Calculated properties

compound & case & theory & remark & result \\
\hline
amorphous In-Ga oxide (In:Ga = 1:5) & Ga atom (bonded to 4 O; 3.10 Å from the defect) at an O vacancy (charge +2; the missing O was bonded to 2 In and 2 Ga; nearest metals Ga at 1.7 Å, Ga at 2.2 Å, In at 2.5 Å, In at 2.9 Å and Ga at 3.1 Å) & r²SCAN & such values missed their lab check; a learned potential made the glass; includes a lasting rearrangement of the glass; the sign means little, as η is near 1 & ⁷¹Ga quadrupolar coupling constant C_Q -32.6 MHz; asymmetry parameter η of the electric field gradient tensor 0.95 \\
amorphous Ga-Zn oxide (Ga:Zn = 5:1) & Ga atom (bonded to 4 O; 3.96 Å from the defect) at an O vacancy holding two H (charge +2; as one H on metal and a hydroxyl; the missing O was bonded to 2 Ga and 1 Zn; nearest metals Ga at 1.8 Å, Ga at 2.1 Å, Zn at 2.5 Å, Ga at 2.9 Å and Ga at 3.1 Å) & LAK on r2SCAN geometries & such values missed their lab check; a learned potential made the glass & ⁷¹Ga quadrupolar coupling constant C_Q 10.3 MHz \\
a-Ga-Zn-O (cation ratio Ga:Zn = 2:1) & Ga atom (bonded to 4 O; 3.60 Å from the defect) at interstitial H (charge +1; as a hydroxyl; nearest metals Ga at 2.3 Å, Zn at 2.6 Å, Zn at 2.6 Å, Ga at 3.1 Å and Zn at 3.1 Å) & r²SCAN & such values missed their lab check; a learned potential made the glass & ⁷¹Ga quadrupolar coupling constant C_Q 21.9 MHz; asymmetry parameter η of the electric field gradient tensor 0.35 \\
amorphous Ga$_{2}$O$_{3}$ (a-Ga$_{2}$O$_{3}$) & Ga atom (bonded to 5 O; 2.87 Å from the defect) at interstitial H (charge -1; as H on metal; nearest metals Ga at 1.6 Å, Ga at 2.0 Å, Ga at 2.7 Å, Ga at 2.9 Å and Ga at 2.9 Å) & LAK on r2SCAN geometries & such values missed their lab check; a learned potential made the glass; usually not the lowest form at this charge & ⁷¹Ga quadrupolar coupling constant C_Q 17.0 MHz \\